DFT results

With PBEsol with a finer k-mesh on r²SCAN+rVV10 geometries, we obtain for a shorted capacitor of polar (Pca21) Hf0.5Zr0.5O2 (001) between Ti-ended TiN(111) electrodes (8 cation planes thick, ordered alloy, rock-salt TiN strained to fit the film, abrupt single-domain model, polarization counted from cubic fluorite, with La in place of all the outermost cations and 1/2 O removed for each outermost cation at its top interface, at the top electrode) (remark: the same calculation in r2SCAN+rVV10 missed its lab check; sensitive to spin; includes any change in the interface's bonding) a change in electron barrier height on polarisation reversal (pointing away from the electrode minus towards it) of 0.75 eV. With PBEsol on r²SCAN+rVV10 geometries, we obtain for polar o-phase (Pca21) Hf0.5Zr0.5O2(001) with TaN(110) top and bottom contacts shorted together (thickness: 8 cation planes, alloy: ordered, electrodes: TaN (B1) strained to the film, model: abrupt single-domain, P reference: cubic fluorite) (remark: the same calculation in r2SCAN+rVV10 missed its lab check; includes any change in the interface's bonding) a change in electron barrier height on polarisation reversal (pointing away from the electrode minus towards it) of 0.73 eV.